## NaClO₂ [C2/c]
HSE06 results
computed band gap: 4.2 eV

## silver tetrafluoroaurate [I4/mcm]
r2SCAN+rVV10 results
formation energy: -1.3 eV/atom